Computed values

1. GaN(10-10) with every surface Ga capped by one NH2 and every surface N by one H, reaction N-H* + WF6 → N-WF5* + HF (first ligand exchange), simulation cell of area 0.99 nm²: r2SCAN+rVV10 (remark: other bonds change too) W-N distance at the transition state (a bond that the reaction forms) 1.84 Å, N-H distance at the transition state (a bond that the reaction breaks) 1.25 Å, W-F distance at the transition state (a bond that the reaction breaks) 2.35 Å, lower bound on the transition state's imaginary frequency 750 cm-1